DFT results

[r²SCAN+D3(BJ)-ATM] Y2CuAl3 [P63/mmc], (10-10) surface, 9.5 Å film: work function = 3.2 eV
[DFT (r2SCAN)] RaIrPtSe5O [P1]: computed electronic band gap = 0.0 eV